Compound	System	Theory	Remark	Result
surface-hydroxylated m-HfO2(-111) (2.3 OH_t and 2.3 OH_br per nm²)	surface Hf atom (bonded to 6 O, and to Cl of the adsorbate; 1.6 Å below the adsorbate-free surface's top heavy atom; one of 2 alike) beside the adsorbed product of the step O-H* + SiCl4 → O-SiCl3* + HCl, coverage 0.76 per nm²	r2SCAN ΔSCF on r2SCAN+rVV10 geometries	its lab check passed, but had no case like this; the product may have lower forms; less sure for a transition metal in a compound	ΔE_B(Hf 4f7/2) relative to the substrate line 0.25 eV; Hf 4f7/2 CLS in the initial-state approximation, relative to the substrate peak 0.16 eV; Hf 4f7/2 final-state shift vs. the substrate line 0.09 eV
(101) surface of α-cristobalite SiO2 with a single-silanol density of 4.9 nm⁻²	Hf atom (in C6H19BHfN3O2; bonded to 3 N and O, and to O of the surface) of the adsorbed product of the step B-O-H* + Hf(NMe2)4 → B-O-Hf(NMe2)3* + HNMe2 (earlier: BCl3 binds at O-H and loses Cl as HCl, then H2O replaces the grafted group's Cl with OH, releasing HCl (twice)), coverage 0.61 per nm²	r2SCAN ΔSCF on r2SCAN+rVV10 geometries	not checked against measurements; the product may have lower forms; less sure for a transition metal in a compound	BE(Hf 4f7/2) − BE(Hf 4f7/2, Hf bonded to 4 N in gaseous Hf(NMe2)4) 0.67 eV; initial-state part of the Hf 4f7/2 shift (relative to Hf bonded to 4 N in gaseous Hf(NMe2)4) 1.12 eV; final-state (screening) part of the Hf 4f7/2 shift (relative to Hf bonded to 4 N in gaseous Hf(NMe2)4) -0.45 eV